compound & space group & method & result \\
\hline
C10H14MnO9 & P-1 & r²SCAN+rVV10 & pressure derivative of the band gap -168 meV/GPa; calculated derivative of the band gap with respect to ln V 3.60 eV; calculated volume deformation potential of the minimum direct band gap 3.54 eV; logarithmic volume derivative of the magnetic moment 0.01; bulk modulus B 21.5 GPa \\
Co2Hf4In4Sn & P2/m & r2SCAN & average cobalt spin moment with its induced spin polarisation included 0.75 μ_B \\